compound	symmetry	case	theory	E_vac − E_F [eV]
CsCl-type PdAl(111) surface	-	-	r2SCAN	4.53
NbRu2Be(311) surface	Fm-3m	-	r2SCAN	3.71
B2 TiNi(110) surface	Pm-3m	treated as non-magnetic	r2SCAN	4.01
LaMgIn(10-10) surface	P6_3/mmc	-	r2SCAN	3.66
WNiOs(010) surface	Ama2	treated as non-magnetic	r2SCAN	5.02
Sc2NiRh(110) surface	Fm-3m	treated as non-magnetic	r2SCAN	3.88
CsCl-type RhZn(110) surface	-	-	r2SCAN	4.84
Nb4Al(110) surface	I4/mmm	-	r2SCAN	4.64